Calculated properties

formula	space group	case	method	DOS within ~0.2 eV of EF [states/eV per atom]	energy relative to the unstrained structure [meV per atom]	tension-positive uniaxial stress [GPa]
ScInCS	P2/m	+0.5% uniaxial strain along [001]	PBEsol	0.151	0.155	0.823